Calculated properties

PbTeO3 in P41, (110) surface, ending in half a plane of Pb2Te2 over 2 O by DFT-r2SCAN → filled surface states above valence top 0.33 eV, tensile surface stress averaged over directions -0.2 N/m
orthorhombic AlScSr2Se5 in Cmc21, (100) slab, top layer a half-occupied layer of AlScSr2Se5, then AlScSr2Se5 by r²SCAN+rVV10 → filled surface states above valence top 0.19 eV, tensile surface stress averaged over directions 0.1 N/m
Rb3NaTiO4 in P21/c, (001) surface, ending in Rb over O, Rb and RbNa by DFT-r2SCAN → filled surface states above valence top 0.18 eV, tensile surface stress averaged over directions 0.3 N/m
calcium D-gluconate (C<sub>12</sub>H<sub>22</sub>CaO<sub>14</sub>) in #5, (101) slab, terminated by H (out of HO<sub>2</sub>) over O, H, 2 H, 2 O (out of HO<sub>2</sub>) and H by r²SCAN+rVV10 → filled surface states above valence top 0.72 eV, empty surface states below conduction bottom 0.18 eV, tensile surface stress averaged over directions 0.2 N/m
Ca<sub>3</sub>MnFe<sub>2</sub>O<sub>8</sub> (100) surface in #4, terminated by a half-occupied layer of O over O by r²SCAN+U → filled surface states above valence top 0.56 eV, empty surface states below conduction bottom 0.38 eV, tensile surface stress averaged over directions 0.6 N/m
ordered Hf<sub>0.25</sub>Zr<sub>0.75</sub>O<sub>2</sub> (112) surface in #2, terminated by 2 O over 2 O and 2 O by DFT-r2SCAN → filled surface states above valence top 0.33 eV, tensile surface stress averaged over directions 3.1 N/m
Gd3CuSiS7 in P63, (11-20) surface, ending in Gd over GdS by DFT-r2SCAN → filled surface states above valence top 0.54 eV, empty surface states below conduction bottom 0.68 eV, tensile surface stress averaged over directions 0.3 N/m
Ba(SCN)2 in C2/c, (001) surface, ending in N over C by DFT-r2SCAN → filled surface states above valence top 0.20 eV, tensile surface stress averaged over directions 0.2 N/m